compound  space group  case  theory  remark  result
amorphous In2O3  -  In atom (bonded to 6 O; 3.55 Å from the defect) at an O vacancy holding one H (charge -1; as H on metal; the missing O was bonded to 3 In; nearest metals In at 1.8 Å, In at 1.9 Å, In at 2.2 Å, In at 3.5 Å and In at 3.5 Å)  DFT-r2SCAN  such values missed their lab check, which had only other elements; a learned potential made the glass; it may ionize in a larger cell; metals trap two of the electrons, and in HSE06 such forms are almost never as stable as charge +1  ¹¹⁵In quadrupolar coupling constant C_Q 201 MHz; electric-field-gradient (EFG) asymmetry η 0.49
non-crystalline In-Ga oxide of metal composition In:Ga = 1:1  -  O atom (bonded to 2 In and 2 Ga; to 1 In and 2 Ga without the defect; 2.61 Å from the defect) at an O vacancy (charge +2; the missing O was bonded to 2 In and 1 Ga; nearest metals Ga at 2.5 Å, In at 2.5 Å, In at 2.6 Å, Ga at 2.7 Å and In at 3.4 Å)  DFT-r2SCAN  not checked against measurements; a learned potential made the glass; without the cell's charged background, about 0.2 eV higher per unit of positive charge; with the core hole its sign may differ  initial-state O 1s binding energy relative to the average for oxygen in the defect-free film 0.61 eV; O 1s binding energy shift in the initial-state approximation, relative to the same atom without the defect 0.26 eV
H* + TaBr$_5$* → HBr* + TaBr$_4$* on Al-terminated Al$_3$Ta(110)  -  -  rev-vdW-DF2  this method missed its lab check; close to its periodic image, so may depend on the cell's size; probably too high; only an estimate, as no saddle converged  activation energy relative to the separately adsorbed reactants 0.31 eV
cubic gold  Fm-3m  in shear on (111) along [11-2], other stresses relaxed  RPBE  not checked against measurements; so low a stress is rough, and there may be a later peak  critical engineering shear strain at the stress peak 8.8 %
amorphous In-Ga-Zn-O (In:Ga:Zn = 1:1:2)  -  Zn atom (neighbours O at 1.88, 1.91 and 1.94 Å; H at 1.73 Å; nearest metal Ga at 2.85 Å; 1.73 Å from the defect) at interstitial H (charge 0; as H on metal; nearest metals Zn at 1.7 Å, Zn at 2.0 Å, Ga at 2.6 Å, Ga at 3.3 Å and In at 3.3 Å)  DFT-r2SCAN  a learned potential made the glass; the structure isn't a minimum in HSE06; the isotropic part lacks core polarization; this form is never the stable one in HSE06  isotropic ⁶⁷Zn hyperfine coupling constant -48.2 MHz; smallest-magnitude principal value of the ⁶⁷Zn hyperfine tensor -31.7 MHz; principal value of A(⁶⁷Zn) with the second-largest magnitude -50.9 MHz; zinc-67 principal hyperfine parameter A of largest magnitude -62.2 MHz
surface reaction Mo(NH)(OH)Cl(ads) → Mo(NH)(OH)(ads) + Cl(ads) on the Mo/N-terminated (001) plane of β-Mo$_2$N  -  -  rev-vdW-DF2  this method puts whole depositions too far uphill  energy of reaction with all species adsorbed separately -0.27 eV
gas-phase reaction AgCp → Ag + Cp  -  -  a collision-limit estimate on ωB97M-V//PBE0-D3(BJ)  not checked against measurements  common logarithm of an upper bound on the high-pressure-limit rate constant in s⁻¹ at 200 °C -0.4; common logarithm of an upper bound on the high-pressure-limit rate constant in s⁻¹ at 300 °C 2.5; common logarithm of an upper bound on the high-pressure-limit rate constant in s⁻¹ at 400 °C 4.6
formation of [GeCl$_3$]⁻ together with rearranged [NC$_4$H$_8$]⁺ by electron impact on GeCl$_3$(NC$_4$H$_8$)(g)  -  ligand: pyrrolidino  r²SCAN-D4//ωB97X-D3(BJ)  not checked against measurements  reaction threshold energy from thermochemistry at 0 K 4.40 eV